Within r2SCAN meta-GGA, orthorhombic Ca-Ni-Al compound CaNiAl2 in Cmcm is found to have a theoretical density of 3.40 g cm⁻³, an energy relative to the most stable decomposition products of -18 meV atom⁻¹, a cohesive energy per atom of 3.98 eV/atom and a total DOS at the Fermi energy of 0.45 per eV per atom.